Task: estimate the PBEsol+SOC result for Vac_Ag (q = 0) in KAgF4 [I4/mcm] (24-atom host supercell).
Answer: M_tot per cell 2.987 Bohr magnetons, maximum atom-resolved spin moment 0.544 Bohr magnetons and maximum absolute site-resolved orbital moment m_orb 0.097 Bohr magnetons

Task: estimate the DFT (LDA) result for an isolated sheet of GaAlSeS [P3m1] (thickness 1 layer).
Answer: hole effective mass (harmonic mean over directions) 0.240 mₑ